With r2SCAN+rVV10 with HSE06 band edges, we obtain for substitutional H on the Sb site in ordered AlSb0.75As0.25 (P-43m) (atomically ordered alloy) an E_ZPL (electron capture, initial charge +2) of 0.96 eV, an E_rel (e⁻ capture at q = +2) of 0.47 eV, an average phonon energy for electron capture in charge state +2 of 19 meV, a lower bound on the HR factor for electron capture at charge +2 of 25.4, a classical electron capture barrier ΔEb (initial charge +2) of 0.12 eV and a free-to-bound emission linewidth at 300 K (electron capture in charge state +2) of 0.38 eV.
Calculations on an N atom (in C10H31N5Ta; bonded to H, 2 C and Ta; donating an H bond to O) of reacted Ta(NMe2)5 (turned into C10H31N5Ta (with H from the slab, on Ga and O)) on amorphous InGaZnO4 with 6.9 OH groups/nm² (coverage 0.86 × 10¹⁴ cm⁻²) with PBEsol ΔSCF on r2SCAN+rVV10 geometries (remark: not checked against measurements; one small patch, and a learned potential made the glass; the surface is metastable, as it has a lower form; other products may be lower) yield a N 1s core-level shift referenced to N with 2 C neighbours and one Ta neighbour in Ta(NMe2)5 vapour, averaged over 5 such atoms of 0.85 eV.
Calculations on a shorted metal-insulator-metal capacitor with WSi2(110) electrodes and a wurtzite Al0.86Sc0.14N(0001) dielectric (8 cation planes thick, ordered alloy with zigzag chains of the rarer cation, tetragonal WSi2 strained to fit the film, abrupt single-domain model) with PBEsol with a finer k-mesh on r2SCAN+rVV10 geometries (remark: the same calculation in HSE06 missed its lab check; the electrode is strained by up to 7.7%; an electrode reconstructed) yield an electron barrier height for polarization directed away from the interface of 1.39 eV, an EC − EF at the interface that the polarisation points towards of 1.78 eV, a depth of the valence-band maximum below the electrode Fermi level (P away from the interface) of 2.12 eV and a depth of the valence-band maximum below the electrode Fermi level (P toward the interface) of 1.73 eV.
Calculations on Al(CH3)3 adsorbed on Al-terminated Al3Ta(110) precovered with 17.9 Ta per nm² (1.4 nm² cell) with optB88-vdW//rev-vdW-DF2 (remark: the same calculation in rev-vdW-DF2 missed its lab check on clean surfaces; an adsorbed state may be short-lived; it may split as it lands) yield an energy of adsorption (negative = exothermic) of -2.94 eV.
With ωB97M-V/C-PCM//B3LYP-D4, we obtain for the aqueous oxidation of the Si-As bond of SiH2(OH)-AsH2 (a cluster model of arsenic-doped silicon) by peracetic acid with HF (3 further explicit waters, etchant at 1 mol/L, its parts already together, multistep oxidation) (remark: this method missed its lab check; the change with temperature is unreliable) a per-bond log10 TST rate (rate in s⁻¹) for 1 M preassociated etchant at T = 80 °C of -1.7.
With ωB97M-V/SMD//B3LYP-D4 with no outer waters, we obtain for [Ge(C6H4NO2)(OH)5]2- in aqueous media (octahedral, singlet, ligand bound by 1 carboxyl O; ligand, in any protonation state: picolinate) a Ge–O(carboxy) WBI of 0.24, a min. Ge–O(hydroxo) Wiberg bond order (WBO) of 0.58 and a highest Wiberg bond index (WBI) between Ge and a hydroxide ligand of 0.62.
With rev-vdW-DF2, we obtain for atomic S on the TiN(100) surface (1.4 S/nm², most stable site) (remark: this method missed its lab check on pure metals) a ΔE_S = E(S*) − E(*) − [E(H2S, gas) − E(H2, gas)] of -0.61 eV.
With LAK, we obtain for an O vacancy in a stack of monoclinic HfO2(010) between Mo(110) electrodes (9.2 Å from the electrode's outer plane at interface 1, in the monoclinic HfO2, at a site bonded to 4 Hf, 9.4×10¹³ per cm²) (remark: one site in one model; not checked against measurements) an E_f at the electrode's EF (O2 molecule reference) of 6.68 eV, a ΔE(O at this site → O interstitial inside the metal electrode), negative if downhill of 6.07 eV and an energy change on moving this site's O atom to the closer interface (negative if energetically favorable) of 2.04 eV.